Simulation summary

Calculations on a bismuth–nitrogen defect pair (Bi_Si–Nᵢ) in Si (charge +1, spin 1/2, about Cs symmetry, nucleus: Si with 3 Si at 2.34 Å and 1 Bi at 2.71 Å, 6.0 Å from the atom with the most spin) with r2SCAN on HSE06 geometries (remark: sensitive to the k-mesh) yield a net spin on the atom (in its Voronoi cell) of 0.175 electrons.
With r2SCAN+rVV10, we obtain for the band of the bend of OH bonded to two Hf (the 5th highest in wavenumber of 7 such; 2 modes per cell) at the reacting site after the step O-HfCl3* + H2O → O-HfCl2(OH)* + HCl (earlier: HfCl4 binds at O-H and loses Cl as HCl) on amorphous HfO₂ surface carrying 6.7 × 10¹⁴ OH/cm² (1.2 nm² cell) (remark: such values missed their lab check in r2SCAN+rVV10; one small patch, and a learned potential made the glass; the product may have lower forms) a harmonic wavenumber of the band's lowest mode of 719 cm-1, a harmonic wavenumber of the band's highest mode of 748 cm-1, a harmonic wavenumber (as seen by a field normal to the surface) of 741 cm-1 and a harmonic wavenumber (as seen by a field parallel to the surface) of 747 cm-1.
Calculations on a fluorine–vacancy defect pair (FO–VO) in zircon-type HfSiO₄ (charge -1, atom: F with 2 Hf at 2.06 to 2.21 Å, 1 O at 2.38 Å and 1 Si at 2.59 Å, part of the defect) with HSE06 ΔSCF on r2SCAN geometries (remark: such values missed their lab check, which had only other elements) yield a core-level F 1s binding-energy shift (relative to F on O's site at charge +1) of -3.63 eV.
With PBEsol, we obtain for amorphous-phase Ru₃₆Ta₂₄N₄₀ (melt-quenched) (remark: its elements have begun to separate, so it may depend on the cell's size; a learned potential made the glass) a typical distance from Ta to the nearest Ta of 3.09 Å, a typical distance from Ta to the nearest Ru of 2.68 Å, a typical distance from Ta to the nearest N of 2.01 Å, a typical distance from Ru to the nearest Ru of 2.55 Å, a typical distance from Ru to the nearest N of 2.02 Å and a typical distance from N to the nearest N of 2.67 Å.
With r2SCAN on r2SCAN+rVV10 geometries, we obtain for an O atom (bonded to N, and to Al of the surface) of intact adsorbed N2O on clean Al(111) surface (coverage 0.91 per nm²) (remark: at best metastable, as a reacted form is lower) a Bader charge of O (ground state) of -0.79 e, a Bader charge of O (with the core hole, counting its charge) of -0.58 e and an adsorbate's gain of Bader electrons with the core hole (which overstates the charge transfer) of 0.85.
With binary-encounter-Bethe (BEB) theory on G0W0 levels//ωB97X-D3(BJ), we obtain for gaseous Mo(PhEt)2 (name: bis(ethylbenzene)molybdenum) (remark: not checked against measurements) a peak total electron-impact ionization cross section of 51.7 Å² and an electron energy at the peak of the ionization cross section of 67 eV.
Calculations on an O atom (bonded to O, and to 2 Ga of the surface) of intact adsorbed O2 on GaAs(110) (clean surface) (coverage 0.74 per nm²) with r2SCAN on r2SCAN+rVV10 geometries (remark: a bond of the surface opens) yield a Bader charge of O (ground state) of -0.74 e.
Calculations on an O atom (bonded to 3 In and 1 Ga at 1.94 to 2.31 Å) in amorphous In-Ga-Zn oxide (In:Ga:Zn = 3:2:1) (defect-free, quenched sample 4) with r2SCAN with semicore states (remark: such values missed their lab check; a learned potential made the glass; the sign means little, as η is near 1) yield a quadrupole coupling C_Q of ¹⁷O of 1.52 MHz.
With r2SCAN+rVV10, we obtain for polar orthorhombic (Pca21) Hf0.5Zr0.5O2 with Pr on 6.25% of the cation sites and compensating vacancies on 1.56% of the O sites (stress-free, one quasi-random Hf15Zr15Pr2O63 cell, uniform polarization reversal with oxygen crossing the cation planes, through Pbcm) (remark: 4f levels left out) a volume per cation site (at the transition state) of 33.40 Å³ and a calculated band gap (at the transition state) of 3.95 eV.
Calculations on one HF molecule in GeO₂ in the amorphous state (at one cell's bottleneck, centred 3.02 Å from the nearest atom of the undisturbed glass, closest contact H to O 2.35 Å) with r2SCAN on r2SCAN+rVV10 geometries (remark: not checked against measurements; a learned potential made the glass; a lower path may be missing) yield a barrier to permeation (highest point of the easiest path through the glass, relative to the free gas) of -0.18 eV and a barrier to diffusion (highest point of the easiest path through the glass, relative to the lowest site) of 0.39 eV.
With ωB97M-V/C-PCM//B3LYP-D4, we obtain for the aqueous oxidation of the Si-Ge bond of Si(OH)2-Ge on an edge of a ten-atom cage cut from silicon and capped with H, as on a (100) face, with Si elsewhere (a cluster model of SiGe) by peracetic acid (3 further explicit waters, etchant at 1 mol/L, multistep oxidation) (remark: this method missed its lab check) a Gibbs energy of the reactant complex relative to the separated reactants (25 °C) of 18.5 kJ/mol, a Gibbs energy of the first transition state relative to the separated reactants (Si-O forms and H transfer, 25 °C) of 78.1 kJ/mol, a Gibbs energy of the intermediate relative to the separated reactants (adduct, 25 °C) of 75.4 kJ/mol, a Gibbs energy of the second transition state relative to the separated reactants (Ge-O forms, Si-Ge breaks and O-O breaks, 25 °C) of 80.7 kJ/mol and a Gibbs energy of the product complex relative to the separated reactants (25 °C) of -436.4 kJ/mol.
With TASK, we obtain for interstitial C near the interface of SiO2 on Si(001) (model 2) (1.3 Å into the Si from interface 1, bonded to 3 Si at charge +1, bonded to 3 Si at charge -2) (remark: one site in one model; includes a wider rearrangement of the stack; the defect moves or rebonds away from this site; the same calculation in HSE06 missed its lab check) an effective correlation energy U (charge 0) of 1.57 eV.
With HISS, we obtain for a complex of one nitrogen vacancy and 2 hydrogen atoms near the interface of Si₃N₄ on the polar surfaces of GaN (5.1 Å into the amorphous Si3N4 from interface 1, the Ga face, (0001), of GaN against Si3N4) (remark: one site in one model; includes a wider rearrangement of the stack; the carrier is trapped on other atoms nearby; the passivant doesn't stay bonded at the defect; not checked against measurements) a binding energy (positive if bound) relative to 2 free H atoms (charge +2 before and after) of 6.70 eV.
Calculations on CH3CH(CH3)OH adsorbed on Mo(110) precovered with 10.7 F per nm² (1.12 nm² cell) with optB88-vdW//rev-vdW-DF2 (remark: the same calculation in rev-vdW-DF2 missed its lab check on clean surfaces; the layer has a lower arrangement that the search missed) yield an adsorption energy (negative if bound) of -1.61 eV and a change in adsorption energy from the clean surface (positive if weaker) of -0.53 eV.
With non-spin-polarized r2SCAN+rVV10//rev-vdW-DF2 in VASP, we obtain for the reaction CH3C(CH2)CH2* → tmm* + H* on HfN(100) (tmm: trimethylenemethane) (remark: the same calculation in rev-vdW-DF2 missed its lab check; these minima needn't be the lowest) a forward barrier from the local minimum just before the transition state of 1.264 eV and a reverse barrier from the local minimum just after the transition state of 0.340 eV.
With HSE06, we obtain for a chromium-on-tin substitution (CrSn) in rutile SnO₂ (P4₂/mnm, no. 136) (in its lowest form at each charge) (remark: the spin is unsure; not checked against measurements) a relaxation volume (charge +1, Fermi level at the valence band top) of -9.7 Å³ and a relaxation volume (charge +1, Fermi level at the conduction band bottom) of -0.9 Å³.
Calculations on Ca/Zr co-doped BaTiO₃ perovskite (6 Ca replacing Ba and 6 Zr replacing Ti per 8 f.u.) (one quasi-random cell, stress-free) with PBEsol (remark: not checked against measurements; the perovskite cell's tilts and polarity may come from its cation order) yield an energy relative to 0.25 perovskite BaTiO3 + 0.75 perovskite CaZrO3 of 129.7 meV per formula unit.
With DD-PBE0 on HSE06 geometries, we obtain for a scandium–scandium defect pair (ScHf–ScHf) in ordered Hf₀.₅Zr₀.₅O₂ (Pc, no. 7) (polar orthorhombic phase, Hf and Zr in alternate (001) planes, charge -1, spin 1/2, about C1 symmetry, nucleus: O with 2 Zr at 2.04 to 2.14 Å and 1 Hf at 2.15 Å, 2.77 Å from the atom with the most spin) (remark: this charge is never the stable one) an isotropic ¹⁷O hyperfine coupling a of -5.07 MHz, an axial ¹⁷O hyperfine coupling b (A∥ = a + 2b) of -4.60 MHz, a quadrupole coupling eQVzz/h of ¹⁷O of 2.10 MHz and a net spin on the atom (in its Voronoi cell) of 0.024 electrons.
Calculations on γ-InSe (R3m) with 3.12 % of the In atoms substituted by Si, i.e. 5.3×10²⁰ Si per cm³ (bulk layered crystal, periodic array of neutral dopants, site beside 3 Se and 1 In (in its layer's upper half, along z), at the undoped r2SCAN+rVV10 lattice, site symmetry 3m) with r2SCAN+rVV10 (remark: not checked against measurements; another form is close in energy, and other methods may prefer it) yield a mean nearest-neighbor distance of Si of 2.422 Å, a shortest nearest-neighbor distance of Si of 2.343 Å, a longest nearest-neighbor distance of Si of 2.660 Å, a displacement of Si from the lattice site of 0.04 Å and a mean nearest-neighbor distance of the replaced atom in the undoped host of 2.680 Å.
Calculations on a carbon-on-zinc substitution (CZn) in sphalerite (ZnS) (with the pure elements as reservoirs) with HSE06 (remark: not checked against measurements) yield a formation energy with Fermi level at valence band top (charge -2) of 12.61 eV.
Calculations on the oxidation of the Ge–H bond in the Ge cluster model GeH(GeH₃)₂-H by Cl₂ in aqueous solution (3 further explicit waters, etchant at 1 mol/L, one-step oxidation) with ωB97M-V/SMD//B3LYP-D4 (remark: this method missed its lab check) yield an electronic energy of the product complex relative to the separated reactants of -351.6 kJ/mol.
With optB88-vdW on rev-vdW-DF2 geometries, we obtain for an ordered monolayer of the carboxylic acid C11H5F17O2 (R-COOH → RCOO* + ½ H2, R = 1H,1H,2H,2H-perfluorodecyl) on bare Pt(111) surface (2.5 molecules per nm², 1 per cell) (remark: this kind of calculation missed its lab check; such changes were mostly too negative; noisy by about 0.05 eV) a change in work function on coating of 0.05 eV.
Calculations on the recoil ejection of TiO from the surface of initially bare TiN(100), then modified (N replaced by O: 11.2 per nm²) (kick along the outward normal to the group TiO as a whole with ligands that it shared with its neighbours, which has 4 Ti-O and 3 O-Ti bonds to the surface and whose Ti lies 0.88 Å below the highest atom, 0.71 nm² cell at 0 K) with r2SCAN (remark: not checked against measurements) yield a frozen-atom removal energy (to take neutral TiO far away with every atom frozen) of 8.93 eV.
Calculations on cleavage along the (0001) plane of chromium silicide (CrSi₂) (P6₂22, no. 180) (C40 structure, cut between atomic planes 2.10 Å apart, with Cr and Si outermost on both sides) with r2SCAN yield a largest atomic magnetic moment (rigidly separated, far apart) of 2.03 μB.